DFT results

Compound	Case	Theory	Remark	Result
free-standing (101)-cut membrane of rutile-structured SnO2 (P42/mnm) comprising 6 cationic layers	oxygen replaced with nitrogen on both faces, 1 × (3 out, 2 in) per face per 27 Å² cell	r²SCAN+rVV10	not checked against measurements; the k-mesh can miss a band edge	electron affinity (from the bulk band edge, mean of both faces) 5.37 eV
free-standing (011) slab of monoclinic (P21/c) HfO2 with 8 cation layers	clean film held at +3% biaxial lattice strain	one-shot HSE06 on r²SCAN+rVV10 orbitals and geometries	not checked against measurements; the k-mesh can miss a band edge	electron affinity (from the bulk band edge, mean of both faces) 1.27 eV
a free-standing (001) film of 2 cation layers cut from monoclinic (P21/c) Hf0.5Zr0.5O2	Hf and Zr in alternate planes, with 2 H2O taken up on each face per 27 Å² cell	r²SCAN+rVV10	not checked against measurements; sensitive to the arrangement of H; the k-mesh can miss a band edge	electron affinity (from the bulk band edge, face with the higher vacuum level) 2.12 eV; electron affinity (from the bulk band edge, face with the lower vacuum level) 1.88 eV
T-phase (P42/nmc) ZrO2 (110) film with 6 layers of metal ions and vacuum on both sides	planes indexed in a 3.6 × 3.6 × 5.2 Å lattice, strained by +1.5% along both in-plane axes, bare surfaces, constrained to retain its symmetry	one-shot HSE06 on r²SCAN+rVV10 orbitals and geometries	not checked against measurements; keeps its phase only while its symmetry is held; the k-mesh can miss a band edge	electron affinity (from the bulk band edge, mean of both faces) 2.91 eV
free-standing (110)-cut membrane of rutile-structured TiO2 (P42/mnm) comprising 4 cationic layers	relaxed in-plane lattice parameters, as-cut surface areas, clean surfaces	r²SCAN+rVV10	not checked against measurements; the k-mesh can miss a band edge	electron affinity (from the bulk band edge, mean of both faces) 5.27 eV